{"formula": "Ga2O3 in the amorphous state", "case": "O atom (bonded to 3 Ga; 3.26 Å from the defect) at interstitial H (charge -1; as a hydroxyl; nearest metals Ga at 2.4 Å, Ga at 2.5 Å, Ga at 2.6 Å, Ga at 2.6 Å and Ga at 2.9 Å)", "xc": "LAK on r2SCAN geometries", "remark": "such values missed their lab check; a learned potential made the glass; metals trap two of the electrons; includes a lasting rearrangement of the glass", "NQCC C_Q for ¹⁷O [MHz]": 3.70}
{"formula": "amorphous In-Ga-Zn oxide (In:Ga:Zn = 1:1:2)", "case": "O atom (bonded to 2 Ga and 1 Zn; 2.64 Å from the defect) at interstitial H (charge -1; as a hydroxyl; nearest metals Zn at 2.4 Å, Zn at 2.5 Å, Zn at 2.5 Å, Ga at 2.5 Å and Zn at 2.9 Å)", "xc": "r²SCAN", "remark": "such values missed their lab check; a learned potential made the glass; it may ionize in a larger cell; metals trap two of the electrons, and in HSE06 such forms are almost never as stable as charge +1", "NQCC C_Q for ¹⁷O [MHz]": 5.39, "electric field gradient asymmetry parameter": 0.44}
{"formula": "a-InGaZnO (In:Ga:Zn = 5:1:3)", "case": "O atom (bonded to 2 In and 1 Ga; 3.18 Å from the defect) at an O vacancy with one H 2.5 Å away (charge -1; as H on metal; the missing O was bonded to 3 In and 1 Zn; the metals nearest to the vacant site are In at 1.6 Å, In at 1.8 Å, Zn at 2.7 Å, In at 2.7 Å and In at 3.3 Å)", "xc": "HSE06 on r2SCAN geometries", "remark": "such values missed their lab check; a learned potential made the glass; metals trap two of the electrons, and in HSE06 such forms are almost never as stable as charge +1", "NQCC C_Q for ¹⁷O [MHz]": 3.76}
{"formula": "amorphous gallium-zinc oxide (1:1 Ga:Zn)", "case": "O atom (bonded to 2 Ga and 1 Zn; 3.38 Å from the defect) at an O vacancy (charge +2; the missing O was bonded to 1 Ga and 3 Zn; nearest metals Ga at 2.1 Å, Zn at 2.2 Å, Zn at 2.3 Å, Zn at 2.4 Å and Zn at 3.7 Å)", "xc": "r²SCAN", "remark": "such values missed their lab check; a learned potential made the glass", "NQCC C_Q for ¹⁷O [MHz]": 4.96, "electric field gradient asymmetry parameter": 0.49}